Calculated properties

Task: estimate the MS-PBEl result for a vanadium-for-Hf substitution in Ba3 Hf2 O7 (space group #139) (1 out of 4).
Answer: maximum spin magnetic moment on a single atom 0.988 Bohr magnetons

Q: What does HSE12 give for a neutral Sb vacancy in K4Ag2SbBi (space group Amm2) (32-atom cell)?
A: The maximum spin magnetic moment on a single atom is 0.045 Bohr magnetons.

Task: estimate the OFR2 result for Cl6 Cs2 Cu1 Mn1 (space group #139).
Answer: maximum spin magnetic moment on a single atom 4.078 Bohr magnetons

Q: What does r2SCAN give for Ba2 Co1 O6 Re1 (space group #225) (remark: not the ground state)?
A: The maximum spin magnetic moment on a single atom is 2.382 Bohr magnetons.

Task: estimate the optB88-vdW result for B2 Co1 O6 Sn1 (space group #148).
Answer: maximum spin magnetic moment on a single atom 2.618 Bohr magnetons

Q: What does r²SCAN+rVV10 give for Cl6 Hg1 Mn1 Rb2 (space group #225) (remark: not the ground state)?
A: The maximum spin magnetic moment on a single atom is 4.484 Bohr magnetons.

Task: estimate the LAK result for B2 Ni1 O4 (space group #15) (remark: not the ground state).
Answer: maximum spin magnetic moment on a single atom 1.719 Bohr magnetons

Task: estimate the PBEsol result for a neutral H interstitial in K2NaIrCl6 (space group I4/m) (30-atom cell) (remark: doubtful: two programs disagree under PBEsol).
Answer: maximum spin magnetic moment on a single atom 0.522 Bohr magnetons

Task: estimate the r2SCAN result for a M'-type GdTaO4(0 1 0) slab (5.5 Å thick film).
Answer: maximum spin magnetic moment on a single atom 6.750 Bohr magnetons

Task: estimate the HISS result for a Co1 Ni2 Pd1(11-20) slab (space group #156) (7.7 Å thick film) (remark: doubtful: the cells may be in different spin or electronic states, so their differences needn't come from the stated change).
Answer: maximum spin magnetic moment on a single atom 2.350 Bohr magnetons

Task: estimate the HSE06+D3(BJ) result for a sheet of S4 Sn1 V1 (space group #13) (layer number N = 1).
Answer: maximum spin magnetic moment on a single atom 1.126 Bohr magnetons

Task: estimate the optB88-vdW result for an Ag1 F6 Fe1 K1(1 0 0) slab (space group #5) (8.8 Å thick film).
Answer: maximum spin magnetic moment on a single atom 4.013 Bohr magnetons